Simulation summary

- LaTi2Ni (space group P4/mmm): HSE06 hybrid DFT theoretical band gap 0.00 eV
- PdAgSrGe2 (space group I-4m2): HSE06 hybrid DFT theoretical band gap 0.00 eV
- Ruddlesden–Popper Ti2Sr3O7 (space group I4/mmm), -0.8% (001) biaxial strain: r²SCAN+D3(BJ)-ATM theoretical band gap 2.42 eV [measured: unstrained Ti2Sr3O7 (layered perovskite, I4/mmm): band gap 3.2 eV]
- BiIn4Sb3 (space group P-43m), uniaxial strain ∥ [001]: +2.4%: CAM-B3LYP (remark: doubtful: the cell may not be fully relaxed) theoretical band gap 1.58 eV
- SrHgIn2Ge (space group I4mm), -2.4% biaxial strain in the (110) plane, other dimensions held: r2SCAN meta-GGA theoretical band gap 0.00 eV
- low-temperature orthorhombic sodium cyanide (space group Pmmn): HSE06 hybrid DFT theoretical band gap 6.86 eV
- CaPb2F6 (space group Immm), on the lattice of SrPb2F6: HISS+SOC theoretical band gap 6.02 eV
- GaNi2La2 (space group Immm): PBEsol+U theoretical band gap 0.00 eV